{"formula": "luzonite-type Ga3AlAs4", "case": "point defect Cu_Al, alloy with ordered site occupancies", "xc": "r2SCAN", "d_NN(Cu–As) at q = -1 [Å]": 2.38, "copper displacement from the lattice site in the -1 charge state [Å]": 0.01, "d_NN(Cu–As) at q = -2 [Å]": 2.35, "copper displacement from the lattice site in the -2 charge state [Å]": 0.01}
{"formula": "Al8SbAs7", "sg": "F-43m", "case": "point defect Cu_i, alloy with ordered site occupancies", "xc": "HSE06", "d_NN(Cu–As) at q = +1 [Å]": 2.48}